According to r2SCAN+D3(BJ), Sr2MgAlIn2 in P1 has a density of states within about 0.4 eV of the Fermi energy of 0.390 states/eV per atom.
According to BEEF-vdW, CaLaFe<sub>2</sub>C<sub>2</sub> in Imma has an atomic volume of 16.6 Å³ per atom.
At the r2SCAN meta-GGA level, MgCd3SeTe3 in P3m1 shows a directionally averaged hole effective mass (harmonic mean) of 0.316 m0.
At the HSE06 hybrid DFT level, CdRhNiSn in F-43m shows an atomic volume of 15.7 Å³ per atom.
According to DFT (PBEsol), In<sub>2</sub>Ga<sub>2</sub>NSb<sub>3</sub> in Cm (at 3 GPa) has an atomic volume of 24.7 Å³ per atom.
At the DFT-LDA level, beta-TiBr<sub>3</sub> (remark: doubtful: the average over energy may be far from the value at the Fermi level itself, and can even change the other way) shows a density of states within about 0.2 eV of the Fermi energy of 1.408 states/eV per atom.
At the DFT (PBEsol) level, RbK2TlBr4 in P2/m (+2.4% biaxial strain in the (001) plane) shows a static relative permittivity of 9.0.
At the N12 level, SrMnF6 in R-3m shows a magnetization M of 0.38 Bohr magnetons per atom.